Computed values

crystal	symmetry	theory	remark	formation energy [eV per atom]	observed
Zn10S6Te3Se	P1	PBEsol	-	-0.7	-
trigonal Fe<sub>8</sub>Mo<sub>3</sub>Ti	P3m1	PBE	doubtful: it includes the strain energy of another functional's geometry	0.0	-
trigonal HgMg<sub>3</sub>S<sub>2</sub>Te<sub>2</sub>	P3m1	PET-OMat-S+D3(BJ) (machine-learned potential)	-	-0.9	-
orthorhombic AlAs<sub>2</sub>Ga	Pmn2<sub>1</sub>	PW91	doubtful: it includes the strain energy of another functional's geometry	-0.4	-
D022 niobium trialuminide	I4/mmm	r2SCAN	-	-0.5	-
monoclinic Bi<sub>3</sub>SbTe<sub>6</sub>	Pm	LDA	doubtful: it includes the strain energy of another functional's geometry	-0.2	-
cubic Y2O3	Ia-3	PBE	-	-3.6	formation enthalpy = -3.949 eV/atom (C-type)
hexagonal As<sub>2</sub>Ga<sub>3</sub>P	P6<sub>3</sub>mc	PET-MAD-S 1.6 (machine-learned potential)	-	-0.4	-
monoclinic AsCaMg<sub>2</sub>N	C2/m	LDA	-	-0.9	-
orthorhombic KNaNbO<sub>6</sub>Ta	Pmmm	optB86b-vdW	doubtful: it includes the strain energy of another functional's geometry	-2.8	-
triclinic GeLuO<sub>7</sub>ScSi	P1	PBE	doubtful: it includes the strain energy of another functional's geometry	-2.8	-
β-nickel diarsenide	-	PBE	doubtful: it includes the strain energy of another functional's geometry	-0.2	-